Simulation summary

| formula | symmetry | case | method | surface energy [J/m2] |
|---|---|---|---|---|
| Mn2VO5(100) slab | C2/c | - | r²SCAN | 0.73 |
| ordered InSb0.75As0.25(331) slab | P-43m | - | r2SCAN+rVV10 | 0.67 |
| TcTe2O6(112) slab | I4cm | - | r²SCAN | 0.70 |
| WMn4SiB2 | I4/mcm | (114) surface | r²SCAN | 2.25 |
| NbV3Mn6(103) slab | P4/mmm | - | r²SCAN | 2.15 |
| full-Heusler Co2VSi(111) slab | - | - | r²SCAN | 2.73 |
| OsSb2O6(010) slab | C2/c | - | r²SCAN | 0.71 |
| YOsAl | Imma | (001) surface | r²SCAN | 1.59 |